Calculated properties

1. mu-Ni7Nb6, (10-11) surface plane, 12.4 Å film: r2SCAN meta-GGA mean density of states in a window of roughly ±0.2 eV centred on E_F 1.063 states/eV per atom
2. Lu2BiO2, (101) film, about 7 Å thick (on the ordered crystal's own axes), with Y for the outermost Lu: r2SCAN meta-GGA mean density of states in a window of roughly ±0.2 eV centred on E_F 0.200 states/eV per atom
3. AgLaMgSi2 (space group I-4m2), (100) surface plane, 4.2 Å film: r2SCAN meta-GGA mean density of states in a window of roughly ±0.2 eV centred on E_F 0.409 states/eV per atom
4. InAu4Sc2Mg, (11-20) film, about 12 Å thick ({110} on the underlying cubic axes), with Ga for the outermost In: optB88-vdW mean density of states in a window of roughly ±0.2 eV centred on E_F 0.541 states/eV per atom
5. Ag2Te3 (space group Immm), (001) surface, 5.0 Å film: r2SCAN+SOC mean density of states in a window of roughly ±0.2 eV centred on E_F 0.709 states/eV per atom
6. Pd2Ca3As4 (space group C2/m), (001) surface plane, 16.1 Å film: HSE06 hybrid DFT mean density of states in a window of roughly ±0.2 eV centred on E_F 0.425 states/eV per atom
7. Au3Sr (space group R-3m), (11-20) surface plane, 7.0 Å film: HSE06 hybrid DFT mean density of states in a window of roughly ±0.2 eV centred on E_F 0.232 states/eV per atom
8. Ga5Mn2 (space group P4/mbm), (100) surface plane, 13.0 Å film: r2SCAN meta-GGA mean density of states in a window of roughly ±0.2 eV centred on E_F 0.411 states/eV per atom, near-E_F spin polarization -13.25 %, maximum site-projected spin moment 3.374 Bohr magnetons
9. Sn2Sc6O (space group P-3m1), (0001) surface plane, 10.2 Å film: r2SCAN meta-GGA mean density of states in a window of roughly ±0.2 eV centred on E_F 1.202 states/eV per atom
10. RhPt3In (space group Cmcm), (001) surface, 3.9 Å film: r2SCAN meta-GGA mean density of states in a window of roughly ±0.2 eV centred on E_F 1.100 states/eV per atom
11. Cu4Sc3Si2 (space group P-62m), (10-10) surface plane, 5.5 Å film: WC mean density of states in a window of roughly ±0.2 eV centred on E_F 0.843 states/eV per atom
12. Hf3Si (space group Pm-3m), (111) surface, 4.9 Å film: GAM mean density of states in a window of roughly ±0.2 eV centred on E_F 1.546 states/eV per atom